r2SCAN predicts that YTOS (I4/mmm, No. 139) has a ρ of 4.25 g/cm³, an energy above the lowest-energy combination of other phases of -34 meV atom⁻¹ and an atomization energy per atom of 6.63 eV per atom.
r2SCAN gives PuVSi3 (P63/mmc) a chroma C* of 2, a L* colour parameter of 75, an a* of -2, a b* color value (+ yellow, − blue) of 1, a minimum plasma energy over polarizations of 0.84 eV and a middle principal plasma frequency normalised by the highest of 0.99.